DFT results

monoclinic (P21/c) HfO2 with Gd on 6.25% of the cation sites and compensating vacancies on 1.56% of the O sites, clamped to the polar phase's (001) plane at 0% biaxial strain, in its own lowest orientation, one quasi-random Hf30Gd2O63 cell by r²SCAN+rVV10 (remark: not checked against measurements) -> energy above the polar Pca2_1 film -20.1 meV per formula unit
monoclinic (P21/c) Hf0.5Zr0.5O2 with Ce on 12.5% of the cation sites, clamped to the polar phase's (001) plane at +2% biaxial strain, in its own lowest orientation, one quasi-random Hf14Zr14Ce4O64 cell by DFT-PBEsol (remark: not checked against measurements) -> energy above the polar Pca2_1 film -61.7 meV per formula unit
o-Hf0.5Zr0.5O2 (Pca2₁, polar), εxx = εyy = +2% referred to the polar phase's (101) plane, this phase's own lowest-energy orientation, one SQS realization, Hf16Zr16O64 by DFT (LDA) (remark: not checked against measurements) -> energy above the polar Pca2_1 film 0.0 meV per formula unit
Ga:ZrO2 in the antipolar Pbca phase, 6.25 cation% Ga, with compensating V_O on 1.56% of O sites, εxx = εyy = +2% referred to the polar phase's (001) plane, this phase's own lowest-energy orientation, one SQS realization, Zr30Ga2O63 by r²SCAN+rVV10 (remark: not checked against measurements) -> energy above the polar Pca2_1 film 2.2 meV per formula unit